Formula  Symmetry  System  Theory  Remark  Result
Ag2HgGeS3Te  Cm, no. 8  -  HSE06  -  formation energy per atom -0.25 eV/atom
LaRh3Al2  P6/mmm, no. 191  -  HSE06  -  mean atomic volume 17.2 Å³/atom
Ge3TiO8  Pmmm, no. 47  -  r²SCAN  -  mean atomic volume 9.6 Å³/atom
SnZrCl6  R-3, no. 148  -  HSE06  -  computed bandgap energy 3.17 eV
Ca4Cd4Si3Ge  I4mm, no. 107  -  r²SCAN  doubtful  mean density of states in a window of roughly ±0.4 eV centred on E_F 0.183 states/eV per atom
Al3InSe4  Pm-3m, no. 221  -  PBEsol  -  mean atomic volume 21.1 Å³/atom
Lu3AgO6  P-1, no. 2  -  rev-vdW-DF2  -  computed bandgap energy 0.93 eV
Mn3Co4Ge2  P-3m1, no. 164  -  LDA  -  total magnetic moment per atom 1.34 μB/atom
Cs2Cd2SnTe4  C2/m  -2% uniaxial strain along [100]  MACE-MPA-0 (machine-learned potential)  -  mean atomic volume 39.9 Å³/atom
Hg2ZnSe3  P3m1, no. 156  -  r²SCAN  without LO-TO splitting  highest phonon wavenumber at q = 0 (without LO–TO splitting) 213 cm^-1
Ca2AlTaO6  Fm-3m  -  DD-r²SCANH  -  computed smallest valence-to-conduction band gap at the same k-point 6.275 eV
SrCdIn  C2/m  -  r²SCAN  -  mean density of states in a window of roughly ±0.2 eV centred on E_F 0.424 states/eV per atom; direction-averaged Drude plasma frequency 3.596 eV; directionally averaged resistivity–mean free path product 24.03 10⁻¹⁶ Ω m²
BaPdAsO6  P312, no. 149  -  rMS-RPBEl  -  mean atomic volume 14.9 Å³/atom
ZrMoSe2Te2  P3m1  -  LDA  -  mean atomic volume 22.7 Å³/atom
HfRu2TiO8  Cmmm, no. 65  -  r²SCAN  -  incompressibility 243 GPa
YGa3Al2  P-3m1, no. 164  -  PBEsol  without LO-TO splitting  highest phonon wavenumber at q = 0 (without LO–TO splitting) 269 cm^-1